Calculated properties

crystal, case, method, remark, result
amorphous InGaO_x (In/Ga = 1/2), "O atom (bonded to 3 In and 1 Ga; 2.56 Å from the defect) at an O vacancy (charge +2; the missing O was bonded to 1 In and 2 Ga; nearest metals Ga at 1.8 Å, In at 2.1 Å, Ga at 2.6 Å, Ga at 3.2 Å and In at 3.3 Å)", r2SCAN meta-GGA, such values missed their lab check; a learned potential made the glass; includes a lasting rearrangement of the glass, C_Q(¹⁷O) -3.75 MHz; η_Q 0.68
defect complex of C_O and H near the interface of amorphous Al₂O₃ on amorphous InGaZnO₄, 6.3 Å into the amorphous InGaZnO4 from interface 2, HSE06 hybrid DFT, one site in one model; its depth differs with its charge, "net spin moment of the cell at charge +2 1 Bohr magnetons; max. Hirshfeld spin per atom (C, q = +2) 0.38 Bohr magnetons"
amorphous In-Ga-Zn oxide (In:Ga:Zn = 1:3:6), "O atom (bonded to 2 Ga and 1 Zn; 2.97 Å from the defect) at an O vacancy with one H 3.7 Å away (charge -1; as H on metal; the missing O was bonded to 1 Ga and 3 Zn; the metals nearest to the vacant site are Ga at 1.3 Å, Ga at 1.7 Å, Zn at 2.3 Å, Zn at 3.3 Å and Zn at 3.4 Å)", LAK on r2SCAN geometries, "such values missed their lab check; a learned potential made the glass; metals trap two of the electrons, and in HSE06 such forms are almost never as stable as charge +1", C_Q(¹⁷O) 4.36 MHz
additional N atom in a-W₆₄B₂₀N₁₆, mean over cells, r2SCAN on a learned potential's geometries, "a learned potential made the glass; too high, as those sites weren't relaxed in DFT", median of the other sites' energies referenced to the most stable site 2.34 eV
peracetic-acid-mediated oxidation of the Si-Si bond of SiF₃-Si(SiH₃)₂GeH₃ (cluster model for SiGe) in water, "3 further explicit waters, etchant at 1 mol/L, multistep oxidation", r2SCAN-D4/SMD//B3LYP-D4, this method missed its lab check, "overall free-energy barrier ΔG‡ (25 °C, largest climb from the reactants or any earlier minimum) 25.5 kJ mol⁻¹; log10 of the pseudo-first-order Eyring rate constant per bond in s⁻¹ at 25 °C and 1 mol/L etchant 8.3"
"I-adsorbed Si(100) (θ = 1.7 I/nm², clean starting surface: p(2×2), buckled dimers)", "removal of one surface atom as SiI2(g), 1.18 nm² cell", HSE06//r2SCAN+rVV10, not checked against measurements; an upper bound, "energy cost of removal at the easiest site found, with any ligands abstracted from the surface 5.44 eV"
"amorphous multicomponent oxide with In, Ga and Zn cations in a mole ratio of 3:1:1", "In atom (bonded to 6 O at 2.09 to 2.27 Å), defect-free, quenched sample 5", HSE06 on r2SCAN geometries, "such values missed their lab check, which had only other elements; a learned potential made the glass", ¹¹⁵In NMR quadrupolar coupling parameter C_Q -224 MHz
amorphous In-Ga oxide (In:Ga = 1:5), "O atom (bonded to 3 Ga; 2.54 Å from the defect) at an O vacancy holding two H (charge +2; as one H on metal and a hydroxyl; the missing O was bonded to 3 Ga; nearest metals Ga at 1.9 Å, Ga at 2.2 Å, Ga at 2.3 Å, In at 3.5 Å and Ga at 3.7 Å)", r2SCAN meta-GGA, such values missed their lab check; a learned potential made the glass, C_Q(¹⁷O) 6.12 MHz; η_Q 0.55
"a-InGaZnO₄ (low density, 5.53 g/cc)", "Ga atom (bonded to 4 O; to 5 O without the defect; 2.26 Å from the defect) at an O vacancy (charge +2; the missing O was bonded to 1 In, 1 Ga and 2 Zn; nearest metals Zn at 1.5 Å, Ga at 2.3 Å, In at 2.4 Å, Ga at 3.2 Å and Zn at 3.3 Å)", HSE06 on r2SCAN geometries, "such values missed their lab check; a learned potential made the glass; the sign means little, as η is near 1", ⁷¹Ga quadrupole coupling C_Q (eQV_zz/h) -14.6 MHz
non-crystalline GeSe, "reaction Ge-Se + HF → Ge-F + H-Se of one molecule with one Ge-Se bond, at one 2.4 Å bond picked as typical, with the attacked Ge bonded to 4 Se, and the leaving Se to 2 Ge at an angle of 98° to the bond", r2SCAN+rVV10, a learned potential made the glass; the highest of 2 saddles, zero-point vibrational energy (ZPVE) correction to the saddle-point energy relative to the free molecule and the gas-free glass -0.06 eV
transition state of the gas-phase reaction Ru(cyclo[CHCHCHCHN])(EtCp) + Si(NH2)4 → Ru(cyclo[CHCHCHCHN])(NHSi(NH2)3) + EtCpH, singlet path; second reactant: a molecular model of an amino group; surface modeled: silicon nitride; EtCpH: 1-ethylcyclopentadiene, ωB97X-D3(BJ), "another of the model's groups binds in the highest saddle, which may lie too low", d(Ru–C) of the breaking bond 2.40 Å; MBO of the breaking Ru–C bond 0.84; d(H–N) of the breaking bond 1.39 Å; MBO of the breaking H–N bond 0.30; Ru-N distance (forming bond) 2.12 Å; Mayer bond index for the forming Ru-N bond 0.54
gaseous VEt2(OH), name: diethyl(hydroxo)vanadium, ωB97M-V//ωB97X-D3(BJ), not checked against measurements, adiabatic electron affinity EA_ad (anion undergoes rearrangement) 0.86 eV